Within r²SCAN, ZrTiN2 (zirconium titanium nitride) [P-6m2] is found to have a ΔEf of -1.8 eV per atom.
Within r²SCAN, the Fe-Co-Sn compound FeCoSn2 [P6/mmm] (remark: doubtful: it includes the strain energy of another functional's geometry) is found to have a ΔEf of 0.0 eV per atom.
Within r²SCAN, Na3GaF6 [Fm-3m] is found to have a ΔEf of -3.0 eV per atom.
GeBi3SbS7 [P3m1] was studied in r²SCAN (remark: doubtful: it includes the strain energy of another functional's geometry), where its ΔEf equals -0.3 eV per atom.
Within LDA, 3R-TaS2 [R3m] is found to have a ΔEf of -1.3 eV per atom. In experiments on TaS2 (hexagonal), the formation enthalpy is -354 kJ/mol (298 K).
Ga2AsSb [P3m1] was studied in SevenNet-0 (machine-learned potential), where its ΔEf equals -0.2 eV per atom.
NbFeN2 (niobium iron nitride) [P-4m2] was studied in PET-OMat-S (machine-learned potential), where its ΔEf equals -0.4 eV per atom.
Within r²SCAN, CuSe (copper selenide) [P4_2/mmc] (remark: doubtful: it includes the strain energy of another functional's geometry) is found to have a ΔEf of -0.1 eV per atom. Experiment gives CuSe (α, P63/mmc) a formation enthalpy of -39.5 kJ/mol, or -0.205 eV/atom (298.15 K, direct synthesis calorimetry).
GeSi7 [P-43m] was studied in LDA (remark: doubtful: it includes the strain energy of another functional's geometry), where its ΔEf equals 0.0 eV per atom.
Within revPBE, SiGe [Imm2] is found to have a ΔEf of 0.0 eV per atom.
Within GGA-PBE, Ta2HfSi6 (tantalum hafnium silicide) [C222] (remark: doubtful: it includes the strain energy of another functional's geometry) is found to have a ΔEf of -0.5 eV per atom.
the Co-Pt-Ni compound CoPt2Ni [P3m1] was studied in r²SCAN (remark: doubtful: it includes the strain energy of another functional's geometry), where its ΔEf equals 0.0 eV per atom.
Within LDA, Ca2CdZnS4 (calcium cadmium zinc sulfide) [P4/mmm] is found to have a ΔEf of -1.4 eV per atom.
Within GGA-PBE, Tl2BrI [P4/mmm] is found to have a ΔEf of -0.8 eV per atom.
FeNi2Sn3 [Cmmm] was studied in GGA-PBE, where its ΔEf equals 0.0 eV per atom.
In3GaS4 (indium gallium sulfide) [P3m1] was studied in LDA (remark: doubtful: it includes the strain energy of another functional's geometry), where its ΔEf equals -0.6 eV per atom.
PbSrSn2O6 [Fm-3m] was studied in GGA-PBEsol (remark: doubtful: it includes the strain energy of another functional's geometry), where its ΔEf equals -1.8 eV per atom.
Within PW91, AuCu2AsTe4 [P-42m] is found to have a ΔEf of 0.2 eV per atom.
Within vdW-DF-cx, CuAlO2 [P4/mmm] is found to have a ΔEf of -1.4 eV per atom.
Zr3Si3P8 [P-6] was studied in BLYP (remark: doubtful: it includes the strain energy of another functional's geometry), where its ΔEf equals -0.1 eV per atom.
In4SbP3 [P-43m] was studied in GGA-PBEsol, where its ΔEf equals -0.1 eV per atom.
LuAgH2F2 [R3m] was studied in PBE+D3(BJ), where its ΔEf equals -1.6 eV per atom.
Within LDA, the Ag-Cu-Sn compound Ag2CuSn [P2_1/m] is found to have a ΔEf of 0.0 eV per atom.
Within PET-OMat-S (machine-learned potential), Pb5C3Ge2 [Imm2] is found to have a ΔEf of 1.0 eV per atom.